First-principles data

crystal	symmetry	system	theory	remark	result
Ga₄NPAs₂	Pmm2, orthorhombic	O_N defect, 1 in every 4 substituted	PBEsol	-	density of electronic states g(E) within roughly 0.4 eV on either side of the Fermi level 0.094 states/eV per atom
Ni₄PdCo₂Fe	P-4m2, tetragonal	-	r2SCAN	-	density of electronic states g(E) within roughly 0.4 eV on either side of the Fermi level 0.776 states/eV per atom; degree of spin polarisation around E_F -64.83 %; largest local magnetic moment (spin contribution) 3.049 μB
SnIn₂Ni₆Sb	Pmm2, orthorhombic	V_Ni⁰ defect (next to 2 In, 6 Ni, 2 Sb and 1 Sn), 30-atom supercell	LDA	-	density of electronic states g(E) within roughly 0.4 eV on either side of the Fermi level 0.624 states/eV per atom
Nb₃Se₄	P6₃/m, hexagonal	Rh_Nb defect, 1 in every 12 substituted	mTASK	-	density of electronic states g(E) within roughly 0.4 eV on either side of the Fermi level 0.345 states/eV per atom
Zn₁₄AgHf	Amm2, orthorhombic	V_Zn⁰ defect (next to 12 Zn), 32-atom supercell	r2SCAN+D3(BJ)-ATM+SOC	-	density of electronic states g(E) within roughly 0.4 eV on either side of the Fermi level 0.305 states/eV per atom
Al₄CuNi₂Pt	Pmmm, orthorhombic	Cu_Ni⁰ defect (site 2 of 2), 32-atom supercell	HSE06	-	density of electronic states g(E) within roughly 0.4 eV on either side of the Fermi level 0.231 states/eV per atom
AlCu₂AuS₄	I-42m, tetragonal	-	PBEsol	-	density of electronic states g(E) within roughly 0.4 eV on either side of the Fermi level 0.584 states/eV per atom
ordered PtSSe₀.₅Te₀.₅	Cm, monoclinic	V_S⁰ defect (site 2 of 4), 36-atom supercell	HSEsol	-	density of electronic states g(E) within roughly 0.4 eV on either side of the Fermi level 0.161 states/eV per atom
Sn₃P₄	R-3m, rhombohedral	V_P⁰ defect (site 2 of 2), 28-atom supercell	PBEsol	-	density of electronic states g(E) within roughly 0.4 eV on either side of the Fermi level 0.318 states/eV per atom
ordered Ge₀.₅Si₂.₅C	P3m1, trigonal	N_C defect (next to 4 Si), 1 in every 8 substituted	MS-PBEl	-	density of electronic states g(E) within roughly 0.4 eV on either side of the Fermi level 0.179 states/eV per atom
Ni₄PtSc₅	P4/mmm, tetragonal	V_Sc⁰ defect (site 3 of 3), 40-atom supercell	r2SCAN	-	density of electronic states g(E) within roughly 0.4 eV on either side of the Fermi level 0.633 states/eV per atom
Ag₃ScCa₂	P4/mmm, tetragonal	-	PBEsol	-	density of electronic states g(E) within roughly 0.4 eV on either side of the Fermi level 0.728 states/eV per atom
Zr2ScFe2Cu	I4mm	-	LDA	doubtful: the average over energy may be far from the value at the Fermi level itself, and can even change the other way	density of electronic states g(E) within roughly 0.4 eV on either side of the Fermi level 0.791 states/eV per atom
Ni₄TiMg	F-43m, cubic	Au_Ni defect, 1 in every 16 substituted	PBEsol	-	density of electronic states g(E) within roughly 0.4 eV on either side of the Fermi level 0.857 states/eV per atom
TiCuGe	I4/mmm, tetragonal	-	HSE06	-	density of electronic states g(E) within roughly 0.4 eV on either side of the Fermi level 0.282 states/eV per atom
BiYS	P4/nmm, tetragonal	-	SG4	doubtful	density of electronic states g(E) within roughly 0.4 eV on either side of the Fermi level 0.152 states/eV per atom
TiBiAl2O6	R3	Zr substituting for Ti, 1 in 4	vdW-DF2	-	density of electronic states g(E) within roughly 0.4 eV on either side of the Fermi level 0.242 states/eV per atom; degree of spin polarisation around E_F 88.67 %; M_tot per cell 3.999 μB; largest local magnetic moment (spin contribution) 1.131 μB
SnTaK₂O₆	Fm-3m, cubic	-	OFR2	-	density of electronic states g(E) within roughly 0.4 eV on either side of the Fermi level 0.505 states/eV per atom
Cu₃AsS₄	I-42m, tetragonal	In_Cu defect (site 1 of 2), 1 in every 12 substituted	TM	-	density of electronic states g(E) within roughly 0.4 eV on either side of the Fermi level 0.295 states/eV per atom
YMg₅	R32, rhombohedral	Mg_Y⁰ defect, 24-atom supercell	HSE06	-	density of electronic states g(E) within roughly 0.4 eV on either side of the Fermi level 0.483 states/eV per atom
AuLa₂Ge	P4/mmm, tetragonal	Pt_Au defect, 1 in every 8 substituted	HISS	doubtful: it relaxed to a cell whose proportions differ from the given one's by over 8%	density of electronic states g(E) within roughly 0.4 eV on either side of the Fermi level 0.560 states/eV per atom
Ru₂TaTi₃	P4/mmm, tetragonal	V_Ti⁰ defect (8-fold site), 24-atom supercell	r2SCAN+SOC	-	density of electronic states g(E) within roughly 0.4 eV on either side of the Fermi level 0.739 states/eV per atom
MgPtAl5	P4/mmm	-	LAK	-	density of electronic states g(E) within roughly 0.4 eV on either side of the Fermi level 0.304 states/eV per atom
TiTaSi	P31m	Ge substituting for Si (6-fold site), 1 in 9	r2SCAN	doubtful: the average over energy may be far from the value at the Fermi level itself, and can even change the other way	density of electronic states g(E) within roughly 0.4 eV on either side of the Fermi level 0.754 states/eV per atom